Simulation summary

Task: estimate the PET-OMAD-S (machine-learned potential) result for Al4As3In2P3 in P3m1, trigonal (+2% biaxial strain parallel to (0001)).
Answer: mean atomic volume 24 A^3/atom

Q: What does PET-OMAD-S (machine-learned potential) give for Cu2Nb in P6/mmm, hexagonal (at 12 GPa) (remark: without LO-TO splitting)?
A: The top zone-centre optical mode is 284 cm⁻¹.

Task: estimate the SCAN result for Br4CsGeRb in I4mm, tetragonal.
Answer: calculated band gap 1.4 eV

Task: estimate the revTPSS result for Pb5Sn3 in P-43m, cubic.
Answer: enthalpy of formation 0.3 eV/atom

Task: estimate the DFT (PBEsol) result for GeTiV in P4/nmm, tetragonal (sheared by +2.4% between the [001] and [110] axes).
Answer: density of states within about 0.2 eV of the Fermi energy 0.542 states/eV per atom, direction-averaged Drude plasma frequency 3.780 eV, direction-averaged ρλ 13.51 10⁻¹⁶ Ω m², E_strained − E_unstrained 2.419 meV atom⁻¹ and τ 2.195 GPa

Task: estimate the hybrid DFT (HSE06) result for TiAgZnCd in P4mm.
Answer: enthalpy of formation -0.1 eV/atom

Q: What does WC give for AuGaZr in F-43m, cubic (-0.75% uniaxial strain parallel to [001])?
A: The calculated band gap is 0.5 eV.

Task: estimate the r²SCAN+SOC result for Nb3Te4 in P63/m, hexagonal.
Answer: density of states within about 0.4 eV of the Fermi energy 0.413 states/eV per atom

Q: What does DFT (r2SCAN) give for MgO2Sr in R-3m, rhombohedral (remark: without LO-TO splitting)?
A: The top zone-centre optical mode is 502 cm⁻¹.

Task: estimate the r²SCAN+SOC result for HfZr3Zn2N2 in Cm (remark: doubtful: it includes the strain energy of another functional's geometry).
Answer: enthalpy of formation -1.1 eV/atom

Q: What does vdW-DF3-opt1 give for AuPdSnZr in F-43m, cubic?
A: The density of states within about 0.2 eV of the Fermi energy is 0.409 states/eV per atom and the mean magnitude of the group velocity on the Fermi surface is 6.127 10⁵ m/s.

Task: estimate the DFT (r2SCAN) result for Lu3P6YZr2 in Amm2, orthorhombic (+0.75% biaxial strain parallel to (010)).
Answer: softest optical mode frequency at q = 0 (negative if unstable) 81.47 cm⁻¹

Task: estimate the DFT (PBEsol) result for NaBaBi in F-43m.
Answer: enthalpy of formation -0.7 eV/atom

Experiment gives CuInSe2 (chalcopyrite, I-42d) a bulk modulus of 62 GPa.
Q: What does DFT (PBEsol) give for copper indium selenide in P3m1, trigonal?
A: The B0 is 60 GPa.

Q: What does DFT (PBEsol) give for Fe3VZr2 in R-3m, rhombohedral (at 4 GPa)?
A: The density of states within about 0.2 eV of the Fermi energy is 0.970 states/eV per atom, the spin polarization near the Fermi level is -24.67 % and the maximum local spin moment is 0.831 Bohr magnetons.

Q: What does DFT (PBEsol) give for LiNSTh in R-3m, rhombohedral?
A: The B0 is 92 GPa.